Within PBEsol+SOC, CuIn$_2$AsSe$_2$ (I$\bar{4}$m2) (remark: without LO-TO splitting) is found to have a highest optical phonon frequency at Γ of 219 1/cm.

BeZn$_2$Te$_3$ (P3m1) (at 1 GPa) was studied in DFT-HSE06 (remark: without LO-TO splitting), where its highest optical phonon frequency at Γ equals 481 1/cm.